{"compound": "single Cu adatom at a close-packed Cu(100) step with Al occupying half of the edge sites in alternation", "method": "transition-state theory on r2SCAN+rVV10", "remark": "this method missed its lab check on barriers; the added element's arrangement is assumed; the prefactor is assumed, and may be tenfold off", "interlayer mass-transport rate per path, exchange mechanism, downward, at 25 °C [s⁻¹]": 950, "interlayer mass-transport rate per path, exchange mechanism, downward, at 100 °C [s⁻¹]": 80000, "interlayer mass-transport rate per path, exchange mechanism, downward, at 250 °C [s⁻¹]": 1.3e+07, "interlayer mass-transport rate per path, exchange mechanism, downward, at 400 °C [s⁻¹]": 2.1e+08}